formula, case, functional, remark, quadrupole coupling eQVzz/h of ⁶⁹Ga [MHz], net spin on the atom (in its Voronoi cell) [electrons]
hexagonal GaN, "beryllium-iron pair (Be_Ga–Fe_Ga), charge 0, spin 3, about C1 symmetry, nucleus: Ga with 4 N at 1.93 to 1.95 Å, 5.52 Å from the atom with the most spin", PBEsol on HSE06 geometries, a state with opposed spins is lower; not HSE06's ground state; not a gapped ground state in this method, 12.6, -0.002